First-principles data

Y3AlN [Cmcm], neutral yttrium-site vacancy (V_Y) (15-fold site), 30 atoms per supercell
functional: MS-PBEl
density of states within about 0.4 eV of the Fermi energy: 0.651 states/eV per atom

SrAgBi [F-43m], (110) slab, 12.5 Å thin film
functional: TM
EA: 3.44 eV

Al3AsSb2 [P63mc], neutral Al vacancy (next to 3 As and 1 Sb), 48-atom cell
functional: r2SCAN+D4
remark: doubtful: the moment doesn't fit the electron count, so bands are partly filled on this k-mesh
total spin moment per cell: 1.533 μ_B
maximum local spin moment: 0.272 μ_B

CaPd12Sn3 [P4/mmm], antimony replacing tin (Sb_Sn) (site 2 of 2), substituted fraction x = 1/6
functional: HSE
substitution energy: 0.24 eV

AgCuF6 [P312]
functional: GGA-PBEsol
maximum local spin moment: 0.626 μ_B

Rb2PtH6 [Fm-3m], (110) slab, 8.9 Å thin film
functional: GGA-PBEsol
ionization potential (IP): 5.52 eV

Pd6AgZn2 [Fmmm]
functional: r²SCAN
ΔHf: -0.29 eV/atom

TiAu2 [I4/mmm], Y substituting for Ti, 1 in 9
functional: mBEEF
density of states within about 0.4 eV of the Fermi energy: 0.504 states/eV per atom
DOS spin polarization near EF: 10.85 %
total spin moment per cell: 2.115 μ_B
maximum local spin moment: 0.813 μ_B

Ti4CoPt3Si4 [Pm], neutral Ti-on-Pt antisite (site 3 of 3), 24-atom cell, from the pure elements
functional: SevenNet-l3i5 (machine-learned potential)
defect formation energy: 0.92 eV

SrGaF5 [C2/c], sulfur replacing fluorine (S_F) (site 3 of 3), substituted fraction x = 1/20
functional: GGA-PBEsol
total spin moment per cell: 1 μ_B
maximum local spin moment: 0.603 μ_B

K2Cu2Si3C [I4mm]
functional: MS2
remark: doubtful: it includes the strain energy of another functional's geometry
mixing energy relative to KCuC2 and KCuSi2 in the P4/mmm structure: 144.7 meV/atom

Na4InBr5 [I4/m]
functional: DFT-LDA
hole effective mass mh* harmonically averaged over directions: 0.530 m₀

In6P2As3Sb [P3m1]
functional: r²SCAN
cell parameter a: 3.989 angstrom
c-axis length: 20.11 angstrom

epsilon-FeSi-type nickel monosilicide, (001) slab, 6.7 Å thin film
functional: optPBE-vdW
WF: 4.81 eV
experiment: NiSi (Pnma): work function = 4.82 eV

TiNbC [R3m], (11-20) slab, 4.6 Å thin film
functional: AM05
remark: doubtful: it includes the strain energy of another functional's geometry
surface energy per unit area: 3.27 J m-2

HfW2O8 [P-3m1], sheet, 2 layers
functional: HISS
EA: 4.81 eV